Y5ScZn4 (space group No. 47) | DFT (r2SCAN) | average Y Bader charge: 1.30 e | average Sc Bader charge: -0.19 e | average Zn Bader charge: -1.54 e
Sc2Al (space group No. 194) | DFT (r2SCAN) | average Sc Bader charge: 1.21 e | average Al Bader charge: -2.41 e
C15H12F3N3 (space group No. 2) | r2SCAN+rVV10 | average C Bader charge: 0.28 e | average H Bader charge: 0.06 e | average N Bader charge: -0.96 e | average F Bader charge: -0.67 e
C17H17N3O (space group No. 4) | r2SCAN+rVV10 | average C Bader charge: 0.11 e | average H Bader charge: 0.05 e | average O Bader charge: -1.11 e | average N Bader charge: -0.52 e